1. Sc₄C₂SbTe in P6̄m2, no. 187: r2SCAN unscreened plasma energy of free electrons 3.68 eV, least unscreened plasma energy over polarisations 0.40 eV, lowest plasmon 6.14 eV, sunlight absorbed by an opaque piece 50 %, daylight through a 10 nm film 33 %, width of hyperbolic range 0.22 eV
2. Sc₄HfN₄ in I4/m, no. 87: r2SCAN unscreened plasma energy of free electrons 3.41 eV, least unscreened plasma energy over polarisations 2.71 eV, lowest plasmon 14.06 eV, plasmonic quality −ε1/ε2 at 633 nm 0.42, sunlight absorbed by an opaque piece 54 %, daylight through a 10 nm film 58 %
3. La2CoAuC in P4/mmm: r2SCAN unscreened plasma energy of free electrons 3.19 eV, least unscreened plasma energy over polarisations 2.95 eV, lowest plasmon 12.43 eV, plasmonic quality −ε1/ε2 at 633 nm 0.19, sunlight absorbed by an opaque piece 45 %, daylight through a 10 nm film 32 %
4. ScAgZn14 in Amm2: r2SCAN unscreened plasma energy of free electrons 5.39 eV, least unscreened plasma energy over polarisations 4.89 eV, lowest plasmon 12.50 eV, plasmonic quality −ε1/ε2 at 633 nm 0.61, sunlight absorbed by an opaque piece 23 %, daylight through a 10 nm film 12 %
5. SrScMg4 in F-43m: r2SCAN unscreened plasma energy of free electrons 3.64 eV, lowest plasmon 10.33 eV, sunlight absorbed by an opaque piece 34 %, daylight through a 10 nm film 31 %, mean interband ε2 from 800 to 2500 nm 42
6. Hf₃Zr₃AlBi₂ in P6̄2m, no. 189: r2SCAN unscreened plasma energy of free electrons 1.49 eV, least unscreened plasma energy over polarisations 0.94 eV, lowest plasmon 16.68 eV, sunlight absorbed by an opaque piece 47 %, daylight through a 10 nm film 23 %, width of hyperbolic range 0.00 eV
7. Ca3Cu6Sn5 in Immm: r2SCAN unscreened plasma energy of free electrons 4.05 eV, least unscreened plasma energy over polarisations 3.38 eV, lowest plasmon 13.07 eV, plasmonic quality −ε1/ε2 at 633 nm 0.25, sunlight absorbed by an opaque piece 41 %, daylight through a 10 nm film 26 %
8. Sc5HfZn4 in P4/mmm: r2SCAN unscreened plasma energy of free electrons 3.40 eV, least unscreened plasma energy over polarisations 1.95 eV, lowest plasmon 13.93 eV, sunlight absorbed by an opaque piece 46 %, daylight through a 10 nm film 30 %, width of hyperbolic range 0.00 eV
9. BaMg₂Ga₆ in Immm, no. 71: r2SCAN unscreened plasma energy of free electrons 4.01 eV, least unscreened plasma energy over polarisations 3.65 eV, lowest plasmon 12.18 eV, plasmonic quality −ε1/ε2 at 633 nm 0.03, sunlight absorbed by an opaque piece 40 %, daylight through a 10 nm film 14 %
10. Ca₂In₂Bi₃ in C2/m, no. 12: r²SCAN+rVV10 unscreened plasma energy of free electrons 3.02 eV, least unscreened plasma energy over polarisations 0.82 eV, lowest plasmon 12.48 eV, sunlight absorbed by an opaque piece 52 %, daylight through a 10 nm film 17 %, width of hyperbolic range 0.43 eV
11. La₄CoPdI₂ in P2/m, no. 10: r²SCAN+rVV10 unscreened plasma energy of free electrons 2.32 eV, least unscreened plasma energy over polarisations 0.75 eV, lowest plasmon 9.66 eV, sunlight absorbed by an opaque piece 57 %, daylight through a 10 nm film 43 %, width of hyperbolic range 0.31 eV
12. MoCr in Imma, no. 74: r2SCAN unscreened plasma energy of free electrons 4.79 eV, least unscreened plasma energy over polarisations 4.11 eV, lowest plasmon 10.83 eV, sunlight absorbed by an opaque piece 39 %, daylight through a 10 nm film 10 %, width of hyperbolic range 0.00 eV
13. Ag₃In in P6₃/mmc, no. 194: r2SCAN unscreened plasma energy of free electrons 7.97 eV, least unscreened plasma energy over polarisations 7.71 eV, plasmonic quality −ε1/ε2 at 633 nm 1.2, sunlight absorbed by an opaque piece 18 %, daylight through a 10 nm film 34 %, width of hyperbolic range 0.00 eV
14. LaMg4Zn8 in I4/mmm: r2SCAN unscreened plasma energy of free electrons 5.04 eV, least unscreened plasma energy over polarisations 4.29 eV, lowest plasmon 12.20 eV, plasmonic quality −ε1/ε2 at 633 nm 0.62, sunlight absorbed by an opaque piece 27 %, daylight through a 10 nm film 13 %
15. Pt₂CuB in Cmcm, no. 63: r2SCAN unscreened plasma energy of free electrons 4.99 eV, least unscreened plasma energy over polarisations 4.24 eV, lowest plasmon 18.87 eV, sunlight absorbed by an opaque piece 41 %, daylight through a 10 nm film 19 %, width of hyperbolic range 0.00 eV
16. Rh₄Al in I4/m, no. 87: r2SCAN unscreened plasma energy of free electrons 3.79 eV, least unscreened plasma energy over polarisations 3.58 eV, plasmonic quality −ε1/ε2 at 633 nm 0.56, sunlight absorbed by an opaque piece 27 %, daylight through a 10 nm film 11 %, width of hyperbolic range 0.00 eV
17. Ti₂Co₂Pt₂ZnAl in P4̄m2, no. 115: r2SCAN unscreened plasma energy of free electrons 2.90 eV, least unscreened plasma energy over polarisations 2.75 eV, lowest plasmon 15.49 eV, sunlight absorbed by an opaque piece 50 %, daylight through a 10 nm film 17 %, width of hyperbolic range 0.00 eV
18. ScPdPtCu in I4̄m2, no. 119: r2SCAN unscreened plasma energy of free electrons 4.98 eV, least unscreened plasma energy over polarisations 4.51 eV, lowest plasmon 10.78 eV, plasmonic quality −ε1/ε2 at 633 nm 0.04, sunlight absorbed by an opaque piece 43 %, daylight through a 10 nm film 20 %
19. Sr₂Cu₆Zn₃ in R3̄c, no. 167: r2SCAN unscreened plasma energy of free electrons 4.77 eV, least unscreened plasma energy over polarisations 4.68 eV, lowest plasmon 11.01 eV, plasmonic quality −ε1/ε2 at 633 nm 0.74, sunlight absorbed by an opaque piece 30 %, daylight through a 10 nm film 30 %
20. TiNi₉Al₂ in P4/mmm, no. 123: r2SCAN unscreened plasma energy of free electrons 2.88 eV, least unscreened plasma energy over polarisations 2.54 eV, lowest plasmon 13.78 eV, plasmonic quality −ε1/ε2 at 633 nm 0.36, sunlight absorbed by an opaque piece 35 %, daylight through a 10 nm film 16 %
21. La₆CN₃F₂ in C2/m, no. 12: r2SCAN unscreened plasma energy of free electrons 3.88 eV, least unscreened plasma energy over polarisations 3.73 eV, lowest plasmon 11.76 eV, sunlight absorbed by an opaque piece 56 %, daylight through a 10 nm film 73 %, width of hyperbolic range 0.00 eV
22. Ag₆SnSb in Pmm2, no. 25: r2SCAN unscreened plasma energy of free electrons 4.76 eV, least unscreened plasma energy over polarisations 4.19 eV, lowest plasmon 10.53 eV, plasmonic quality −ε1/ε2 at 633 nm 0.20, sunlight absorbed by an opaque piece 35 %, daylight through a 10 nm film 17 %
23. Y₂TaPt₃Si₄ in P4̄m2, no. 115: r2SCAN unscreened plasma energy of free electrons 3.22 eV, least unscreened plasma energy over polarisations 1.53 eV, lowest plasmon 18.10 eV, sunlight absorbed by an opaque piece 47 %, daylight through a 10 nm film 26 %, width of hyperbolic range 0.08 eV
24. YScMg4Zn2 in P-4m2: r2SCAN unscreened plasma energy of free electrons 4.66 eV, least unscreened plasma energy over polarisations 4.54 eV, lowest plasmon 11.88 eV, plasmonic quality −ε1/ε2 at 633 nm 0.09, sunlight absorbed by an opaque piece 42 %, daylight through a 10 nm film 25 %
25. YSc₂Ni₄Si₄ in Immm, no. 71: r2SCAN unscreened plasma energy of free electrons 2.76 eV, least unscreened plasma energy over polarisations 2.06 eV, lowest plasmon 17.25 eV, sunlight absorbed by an opaque piece 50 %, daylight through a 10 nm film 23 %, width of hyperbolic range 0.00 eV
26. Ti₄NbMn₅ in P4/mmm, no. 123: r2SCAN unscreened plasma energy of free electrons 4.15 eV, least unscreened plasma energy over polarisations 2.79 eV, lowest plasmon 15.96 eV, sunlight absorbed by an opaque piece 42 %, daylight through a 10 nm film 20 %, width of hyperbolic range 0.00 eV
27. Ti₂RuAl in P4/mmm, no. 123: r2SCAN unscreened plasma energy of free electrons 3.04 eV, least unscreened plasma energy over polarisations 2.33 eV, lowest plasmon 15.97 eV, sunlight absorbed by an opaque piece 43 %, daylight through a 10 nm film 17 %, width of hyperbolic range 0.00 eV
28. La₂InSn₅ in Pbam, no. 55: r2SCAN unscreened plasma energy of free electrons 5.17 eV, lowest plasmon 13.16 eV, plasmonic quality −ε1/ε2 at 633 nm 0.78, sunlight absorbed by an opaque piece 25 %, daylight through a 10 nm film 20 %, width of hyperbolic range 0.00 eV
29. SrRuSn2 in P21/m: r2SCAN unscreened plasma energy of free electrons 2.98 eV, least unscreened plasma energy over polarisations 2.61 eV, lowest plasmon 13.56 eV, sunlight absorbed by an opaque piece 50 %, daylight through a 10 nm film 30 %, width of hyperbolic range 0.00 eV
30. Y₂Ir in Pnma, no. 62: r2SCAN unscreened plasma energy of free electrons 2.69 eV, least unscreened plasma energy over polarisations 1.99 eV, lowest plasmon 12.69 eV, sunlight absorbed by an opaque piece 48 %, daylight through a 10 nm film 29 %, width of hyperbolic range 0.00 eV
31. ScZr₅Zn₄ in P4/mmm, no. 123: r2SCAN unscreened plasma energy of free electrons 2.21 eV, least unscreened plasma energy over polarisations 1.42 eV, lowest plasmon 15.12 eV, sunlight absorbed by an opaque piece 43 %, daylight through a 10 nm film 19 %, width of hyperbolic range 0.00 eV
32. La2IrPd3Si4 in P-4m2: r2SCAN unscreened plasma energy of free electrons 3.97 eV, least unscreened plasma energy over polarisations 1.89 eV, lowest plasmon 15.60 eV, plasmonic quality −ε1/ε2 at 633 nm 0.12, sunlight absorbed by an opaque piece 43 %, daylight through a 10 nm film 33 %